crystal  space group  system  theory  result
AuNiSn(0 0 1)  I4/mmm  18.8 Å film  LDA  density of electronic states g(E) within roughly 0.2 eV on either side of the Fermi level 0.715 states/eV per atom
hexagonal WC  P-6m2  Mo_W, 25% Mo  LAK  density of electronic states g(E) within roughly 0.4 eV on either side of the Fermi level 0.145 states/eV per atom